Calculated properties

formula	symmetry	case	functional	remark	average outward displacement of the defect's nearest neighbors [Å]	maximum displacement of a host atom from its unrelaxed position [Å]
PdCuZnAl	P4mm	neutral Al on the Pd site, 32-atom simulation cell	r²SCAN	-	0.007	0.093
Zr3PdNi3As4	Pm	neutral Pd on the Ni site (11-fold site), 33-atom simulation cell	r²SCAN	-	0.042	0.129
UPdSb2	P4/nmm	neutral Pd on the Sb site (4-fold site), 32-atom simulation cell	GGA-PBEsol	-	-0.240	0.240
SrPtGa6	P4/mmm	neutral Pt vacancy, 32-atom simulation cell	r²SCAN	-	-0.120	0.120
Fr2KAgF6	Fm-3m	neutral Fr vacancy, 30-atom simulation cell	r²SCAN	-	0.116	0.294
CuInSn	P4/nmm	neutral Cu on the In site, 24-atom simulation cell	r²SCAN	-	-0.032	0.189
LaTa6Sn6	P6/mmm	neutral Ta vacancy, 26-atom simulation cell	r²SCAN	-	-0.039	0.106
AuCu2InS4	I-42m	neutral Au vacancy, 32-atom cell	r²SCAN	-	-0.116	0.116
CaScPt2Al	I-4m2	neutral Ca on the Sc site, 45-atom simulation cell	r²SCAN	-	0.076	0.122
LaPSe	Pnma	neutral La vacancy, 24-atom cell	r²SCAN	-	-0.012	0.617
AgPbSeF	P4/nmm	neutral Se vacancy, 32-atom simulation cell	r²SCAN	-	-0.239	0.277
Ga4N2AsSb	P-4m2	neutral Ga on the Sb site, 32-atom simulation cell	r²SCAN	-	-0.127	0.151
Ca2BN	C2/m	neutral Ca vacancy (3-fold site), 24-atom cell	r²SCAN	-	0.170	0.200
Pd7InSb2As2	C2/m	neutral As on the Pd site (12-fold site), 48-atom simulation cell	r²SCAN	-	0.031	0.091
Bi4As3	R-3m	neutral Bi vacancy (6-fold site), 28-atom simulation cell	r²SCAN	-	0.014	0.266
SbVO4	I41md	neutral O vacancy (next to 2 Sb and 1 V), 24-atom simulation cell	r²SCAN	-	-0.036	0.200
HfZr2V2N5	R-3m	neutral N vacancy (next to 6 Zr), 40-atom simulation cell	r²SCAN	doubtful	0.003	0.088
NbCoAs	Pnma	neutral Co vacancy, 24-atom cell	r²SCAN	-	-0.092	0.124
EuBi2O4Br	P4/mmm	neutral Bi vacancy, 32-atom simulation cell	GGA-PBEsol	-	0.326	0.336
Sc2Rh4ZnGa	P4/mmm	neutral Rh-on-Ga antisite, 32-atom cell	r²SCAN	-	0.025	0.027
Ga6P5Sb	Cm	neutral Ga on the P site (site 3 of 3), 36-atom simulation cell	r²SCAN	-	0.047	0.226
CdSnBi2	I-42d	neutral Sn on the Cd site, 32-atom simulation cell	r²SCAN	-	0.071	0.119
Ni5AlAs	P4/mmm	neutral Al vacancy, 28-atom cell	r²SCAN	-	-0.044	0.060
Cs2PdI2Br4	I4/mmm	neutral I on the Pd site, 36-atom simulation cell	r²SCAN	-	0.255	0.255
TaMoS3Te	Imm2	neutral Ta on the Mo site, 24-atom simulation cell	r2SCAN+rVV10	-	0.021	0.103
MgRu4FeGa2	P4/mmm	neutral Mg on the Ga site (8-fold site), 32-atom simulation cell	GGA-PBEsol	not the ground state	0.038	0.038
Y3Au2Ag	P4/mmm	neutral Ag vacancy, 24-atom simulation cell	r²SCAN	-	-0.025	0.055
Ge3SSeTe	P1	neutral Ge vacancy (next to 2 S, 3 Se and 1 Te), 36-atom simulation cell	r²SCAN	-	0.049	0.544
CuSnSb2	I-42d	neutral Sn vacancy, 32-atom simulation cell	GGA-PBEsol	-	-0.667	0.725
BeCdSn2As4	I-42m	neutral Be vacancy, 32-atom cell	r²SCAN	-	-0.149	0.177
CaIrPtSi2	P4/nmm	neutral Pt on the Ir site, 30-atom simulation cell	r²SCAN	-	0.060	0.060
In7PAs4Sb2	P1	neutral As on the In site (site 4 of 7), 28-atom simulation cell	r²SCAN	-	-0.018	0.027